AlV2C (space group P63/mmc), boron interstitial, p(B2H6) = p(H2) = 1 bar, assuming no compound formation | DFT (r2SCAN) (remark: not checked against measurements) | log10 of the boron solubility (atoms per host atom) at 100 °C: -18.3 | log10 of the boron solubility (atoms per host atom) at 400 °C: -7.8 | log10 of the boron solubility (atoms per host atom) at 800 °C: -2.8
Ta (space group P42/mnm), boron interstitial, p(B2H6) = p(H2) = 1 bar, assuming no compound formation | RPBE on rescaled r2SCAN geometries (remark: the same calculation in r2SCAN missed its lab check on heats of solution; beyond the dilute limit, so only a formal value) | log10 of the boron solubility (atoms per host atom) at 100 °C: 10.3 | log10 of the boron solubility (atoms per host atom) at 400 °C: 7.8 | log10 of the boron solubility (atoms per host atom) at 800 °C: 6.7
Ti2CN (space group I41/amd), boron interstitial, p(B2H6) = p(H2) = 1 bar, assuming no compound formation | DFT (r2SCAN) (remark: not checked against measurements) | log10 of the boron solubility (atoms per host atom) at 100 °C: -44.7 | log10 of the boron solubility (atoms per host atom) at 400 °C: -22.5 | log10 of the boron solubility (atoms per host atom) at 800 °C: -12.1
Pd2Si (space group P-62m), boron interstitial, p(B2H6) = p(H2) = 1 bar, assuming no compound formation | DFT (r2SCAN) (remark: not checked against measurements; beyond the dilute limit, so only a formal value) | log10 of the boron solubility (atoms per host atom) at 400 °C: -1.9 | log10 of the boron solubility (atoms per host atom) at 800 °C: 1.0
Zr (space group P63/mmc), boron interstitial, p(B2H6) = p(H2) = 1 bar, assuming no compound formation | RPBE on rescaled r2SCAN geometries (remark: the same calculation in r2SCAN missed its lab check on heats of solution; beyond the dilute limit, so only a formal value) | log10 of the boron solubility (atoms per host atom) at 100 °C: 13.8 | log10 of the boron solubility (atoms per host atom) at 400 °C: 10.0 | log10 of the boron solubility (atoms per host atom) at 800 °C: 8.3
AlTiN2 (space group I41/amd), boron interstitial, p(B2H6) = p(H2) = 1 bar, assuming no compound formation | r2SCAN+rVV10 on rescaled r2SCAN geometries (remark: not checked against measurements) | log10 of the boron solubility (atoms per host atom) at 100 °C: -72.3 | log10 of the boron solubility (atoms per host atom) at 400 °C: -37.8 | log10 of the boron solubility (atoms per host atom) at 800 °C: -21.7